Computed values

DFT-r2SCAN run on hexagonal V2GeC [P63/mmc, hexagonal] finished: magnetic moment = 0.00 μB per atom
DFT-r2SCAN run on orthorhombic ordered HgTe0.25S0.75 [Pmn21, orthorhombic] finished: magnetic moment = 0.00 μB per atom
r²SCAN+rVV10 run on TeSO4 [Cc] finished: magnetic moment = 0.00 μB per atom
r²SCAN+rVV10 run on orthorhombic Cs2MgTe2 [Ibam, orthorhombic] finished: magnetic moment = 0.00 μB per atom
DFT-r2SCAN run on rhombohedral Sr24V15SbO64 [R3m, rhombohedral] finished: magnetic moment = 0.00 μB per atom
DFT-r2SCAN run on cubic W3Re [Fm-3m, cubic] finished: magnetic moment = 0.00 μB per atom
DFT-r2SCAN run on tetragonal Y3RuCu2 [P4/mmm, tetragonal] finished: magnetic moment = 0.00 μB per atom
DFT-r2SCAN run on tetragonal Ca2Ni7AlP3 [I-4m2, tetragonal] finished: magnetic moment = 0.00 μB per atom
vdW-DF3-opt2 run on Ga2AlTe3 [C2/m] finished: magnetic moment = 0.00 μB per atom
DFT-r2SCAN run on orthorhombic Zn3Ti2O7 [Cmc21, orthorhombic] finished: magnetic moment = 0.00 μB per atom
DFT-r2SCAN run on monoclinic NdBi2TiNbO9 [P21, monoclinic] (remark: 4f moments left out) finished: magnetic moment = 0.00 μB per atom
DFT-r2SCAN run on orthorhombic Y2Ge5 [Pmmn, orthorhombic] finished: magnetic moment = 0.00 μB per atom
vdW-DF-cx run on ScInTe3 [R3m] finished: magnetic moment = 0.00 μB per atom
DFT-r2SCAN run on cubic V6CoNi [Pm-3, cubic] finished: magnetic moment = 0.00 μB per atom
DFT-r2SCAN run on Ti3Ni4Ga2 [P-3m1] finished: magnetic moment = 0.00 μB per atom
r²SCAN+rVV10 run on trigonal cadmium diarsenide [P-3m1, trigonal] finished: magnetic moment = 0.00 μB per atom